Computed values

compound; space group; system; functional; remark; surface energy [J/m2]
B5P2AsSb2(1 0 0) surface; C2; 11.5 Å thick; HSE06; doubtful: it includes the strain energy of another functional's geometry; 2.0
cesium copper gold chloride Cs2CuAuCl6; I4/mmm; (1 0 0) surface, 3.6 Å thick; optB88-vdW; doubtful: it includes the strain energy of another functional's geometry; 0.3